First-principles data

When SrCaSi (strontium calcium silicide) [P4/nmm, tetragonal] is calculated with r2SCAN, the electrons per atom (filled shells, Si 3p) is 4.4 and the band centre from the valence band top (filled shells, Si 3p) is -0.91 eV. We ran r²SCAN+U shifted to the HSE06 gap on Mn2LiGeO6 [P1, triclinic] and found that its refractive index at 589 nm (nearly perpendicular to the ac plane) is 2.36, its refractive index at 589 nm (at 19° from c) is 2.52 and its refractive index at 589 nm (at 19° from a) is 2.58. We ran r²SCAN+rVV10 on NiGeSe3 [C2/m, monoclinic] and found that its theoretical least direct gap is 0.97 eV. We ran r2SCAN on AsP3O9 [Cc, monoclinic] and found that its electrons per atom (filled shells, O 2p) is 4.9 and its band centre from the valence band top (filled shells, O 2p) is -3.76 eV.